formula & symmetry & case & theory & plasma energy of the free electrons [eV] \\
\hline
Sr2C7P & P-1 & wavelength: 633, thickness: 10 & r2SCAN, from the optical spectrum & 3.60 \\